[HSE] ordered NaBr₀.₂I₀.₈(100) surface [I4/mmm], 9.0 Å thick film: E_surf = 0.2 J/m2
[r²SCAN] Mg-Rh-Cu compound Mg₃RhCu₂ [P4/mmm], (110)-oriented surface, 8.9 Å thick film: E_surf = 1.3 J/m2
[r²SCAN] Cr-Co compound CrCo₃ [I4/mmm], (100)-oriented surface, 3.5 Å thick film: E_surf = 2.0 J/m2
[MS1] Mo-Co-Al compound MoCo₂Al [P4/mmm], (110)-oriented surface, 7.6 Å thick film (remark: doubtful: it includes the strain energy of another functional's geometry): E_surf = 3.0 J/m2
[HSEsol] V-W-Cr compound VW₃Cr₄ [P4/mmm], (110)-oriented surface, 10.5 Å thick film (remark: doubtful: it includes the strain energy of another functional's geometry): E_surf = 3.9 J/m2
[BEEF-vdW] Cr-Fe-Ni compound CrFe₅Ni₆ [C2/m], (100)-oriented surface, 6.1 Å thick film (remark: doubtful: it includes the strain energy of another functional's geometry): E_surf = 2.1 J/m2
[PET-OMat-S (machine-learned potential)] Fe-Pt-Pd-Ni compound Fe₄Pt₂Pd₂Ni [C2/m], (100)-oriented surface, 16.1 Å thick film: E_surf = 1.9 J/m2
[N12] Pt-Ag compound PtAg [P3̄m1], (101̄1)-oriented surface, 9.3 Å thick film (remark: doubtful: it includes the strain energy of another functional's geometry): E_surf = 1.5 J/m2
[SevenNet-l3i5 (machine-learned potential)] scheelite-type cesium pertechnetate(100) surface, 9.0 Å thick film: E_surf = 0.2 J/m2
[LDA] CdSn4Se5 [I4/m], (110) surface, 13.2 Å film (remark: doubtful: it includes the strain energy of another functional's geometry): E_surf = 0.4 J/m2
[r²SCAN] Fe-Pd-Ni compound Fe₄PdNi₅ [Pmmm], (110)-oriented surface, 4.1 Å thick film (remark: doubtful: it includes the strain energy of another functional's geometry): E_surf = 2.0 J/m2
[GGA-PBEsol] Y-Pd-In compound Y₅Pd₄In [P4/mmm], (101)-oriented surface, 3.4 Å thick film: E_surf = 1.4 J/m2
[MEAM (force field)] Co-Cu compound CoCu [R3̄m], (101̄1)-oriented surface, 8.5 Å thick film: E_surf = 1.7 J/m2
[rMS-RPBEl] Sc-Fe-Ag compound Sc₂FeAg [P4/mmm], (110)-oriented surface, 4.4 Å thick film (remark: doubtful: it includes the strain energy of another functional's geometry): E_surf = 1.3 J/m2
[rMS-RPBEl] Ta-V compound Ta₈V [I4/mmm], (110)-oriented surface, 13.8 Å thick film (remark: doubtful: it includes the strain energy of another functional's geometry): E_surf = 2.4 J/m2
[PET-OMat-S (machine-learned potential)] Ru-Rh compound Ru₅Rh [R32], (101̄0)-oriented surface, 5.4 Å thick film: E_surf = 3.2 J/m2